Computed values

According to HSE06, cubic AgAu [Pm3̄m, #221] (superlattice, 1/1 stacking) has a calculated band gap of 0.00 eV. At the SOGGA level, orthorhombic NbPd₃ [Pmmn, #59] shows a calculated band gap of 0.00 eV. According to r2SCAN, Ti2Ni3CuGa2 [P3m1] has a calculated band gap of 0.00 eV. At the rev-vdW-DF2 level, monoclinic ordered SnSe₀.₅S₀.₅ [Pm, #6] (superlattice, 1/1 stacking) shows a calculated band gap of 0.38 eV. At the r²SCAN+D3(BJ) level, triclinic In₂SeSH₂ [P1, #1] (superlattice, 1/1 stacking) shows a calculated band gap of 2.00 eV. According to PBEsol, cubic CrFeGe₂ [Fm3̄m, #225] has a calculated band gap of 0.00 eV. According to HSE06+D3(BJ), trigonal ordered Hf₀.₅Ti₀.₅Br₃ [P3̄1m, #162] (remark: doubtful) has a calculated band gap of 1.36 eV. According to r2SCAN, monoclinic ordered Si₀.₅Ge₀.₅S₂ [Pc, #7] (superlattice, 2/2 stacking) has a calculated band gap of 3.07 eV. At the PBEsol level, Hf3Zr3Ge2N [P31m] (1 + 1 superlattice) shows a calculated band gap of 0.00 eV. At the r2SCAN level, trigonal Ir₂TeSeF₂ [P3m1, #156] (superlattice, 2/2 stacking) shows a calculated band gap of 1.03 eV. According to optB86b-vdW, tetragonal ordered ZnS₀.₅Se₀.₅ [I4̄2d, #122] has a calculated band gap of 1.55 eV. According to DD-RSH-CAM, tetragonal CuAgP₂N₄ [I4̄, #82] (superlattice, 1/1 stacking) has a calculated band gap of 4.39 eV.